DFT results

| Formula | Space group | Case | Theory | Result |
|---|---|---|---|---|
| YPd6Ga4 | P-6m2 | (20-21) surface | DFT (r2SCAN) | specific surface energy 1.3 J/m2 |
| Cu5O2(PO4)2 | P-1 | (110) surface | r2SCAN+U | specific surface energy 0.7 J/m2 |
| NaCu2NbS4 | Pc | no spin | DFT (r2SCAN) | formation energy per atom -0.9 eV/atom |
| Mn2Fe3Al4 | I4/mmm, tetragonal | elements: metals | DFT (r2SCAN) | lowest E_f (antisite pair) -0.19 eV |
| Na2Ti2Si2O9 | Pbcn | - | r2SCAN+U | modulus of rigidity (G) 68 GPa; Young modulus 169 GPa |
| Mn4N3 | P4/mmm, tetragonal | - | DFT (r2SCAN) | modulus of rigidity (G) 95 GPa; Young modulus 236 GPa |
| Ag2HgSiTeSe3 | P1 | (010) surface | r2SCAN+rVV10 | specific surface energy 0.4 J/m2 |
| Li2Pb2S3 | C2/m, monoclinic | - | r2SCAN+rVV10 | bulk modulus 32 GPa |
| WNi3 | Pmmn, orthorhombic | - | DFT (r2SCAN) | density ρ 12.91 g cm⁻³; formation energy with respect to competing phases -10 meV atom⁻¹; atomization energy per atom 5.55 eV/atom; N(E_F) 0.63 per eV per atom |
| La2SnAs | Cmcm, orthorhombic | - | DFT (r2SCAN) | formation energy per atom -1.4 eV/atom |
| Zr3Sb | I-4 | - | DFT (r2SCAN) | density ρ 7.07 g cm⁻³; atomization energy per atom 5.48 eV/atom; N(E_F) 0.597 per eV per atom |
| Sr12Co10O27 | P1, triclinic | - | DFT (r2SCAN) | bulk modulus 102 GPa |
| CuHg2InS4 | Pmn21, orthorhombic | - | DFT (r2SCAN) | density ρ 6.24 g cm⁻³; formation energy with respect to competing phases 15 meV atom⁻¹; atomization energy per atom 2.80 eV/atom |
| SbAsSe3 | Pnma | - | HSE06+D3 | volume 24 Å^3/atom |
| Mg2ZnSe2S | P21 | - | r2SCAN+rVV10 | bulk modulus 59 GPa |
| Ti5O | C2/c, monoclinic | (311) facet | DFT (r2SCAN) | r2SCAN E_ad(CO) -4.484 eV |